First-principles data

Crystal; Symmetry; Case; measured; Method; Remark; Result
ordered BaZr0.5Ti0.5O3; P4/mmm; -1.5% strain applied along the [110] axis; -; rigid-ion Morse (force field); -; "energy relative to the unstrained cell 2.459 meV/atom; uniaxial stress, positive in tension -3.811 GPa"
HfSe2; -; sheet; -; DFT-r2SCAN; -; ionization energy 5.94 eV
PtSTe; P3m1; -; -; vdW-DF-cx; -; "density of states within about 0.2 eV of the Fermi level 0.288 states/eV per atom; mean Fermi velocity 4.812 10⁵ m/s"
HfMoN2; P-6m2; -; -; vdW-DF-cx; -; volume 10.7 Å³/atom
Ni4SiGe3; P21/m; -; -; PET-OMat-S (machine-learned potential); -; formation energy -0.33 eV/atom
fluorite-type CoSi2; Fm-3m; (111) plane strained biaxially by -1.5%, remaining dimensions unchanged; -; GFN1-xTB (tight binding); -; lowest optical phonon at the zone centre (negative if imaginary) 336.2 cm⁻¹
AlLuO8Ta2; P2; -; -; MACE-MPA-0 (machine-learned potential); -; lowest optical phonon at the zone centre (negative if imaginary) 84.64 cm⁻¹
GeSn2Te3; P-3m1; -1.2% strain applied along the [1-100] axis; -; DFT-PBE; -; "energy relative to the unstrained cell 0.852 meV/atom; uniaxial stress, positive in tension -0.642 GPa"
InB3N2P2; P-6m2; -; -; vdW-DF-cx; doubtful: it includes the strain energy of another functional's geometry; formation energy 0.55 eV/atom
tetragonal O2Zr; -; [110] axis strained by +1.5%, remaining dimensions unchanged; -; rigid-ion Morse (force field); doubtful; "energy relative to the unstrained cell 5.054 meV/atom; uniaxial stress, positive in tension 9.703 GPa"
chalcopyrite CuInS2; I-42d; +0.75% uniaxial strain along [110]; "unstrained CuInS2 (chalcopyrite, I-42d): a = 5.523 Å; unstrained CuInS2 (tetragonal, I-42d): density 4.73 g/cm³"; DFT-PBEsol; -; "lattice constant a 5.509 Å; lattice constant c 11.00 Å; density 4.825 g/cm³; mean distance to the nearest neighbour 2.339 Å; shortest distance from In to its first shell of neighbours 2.485 Å; longest distance from In to its first shell of neighbours 2.487 Å"
Ti3Ni3Al2; Pm; +2% biaxial strain in the (001) plane, other dimensions held; -; MEAM (force field); -; "energy relative to the unstrained cell 10.55 meV/atom; mean in-plane stress, positive in tension 5.832 GPa"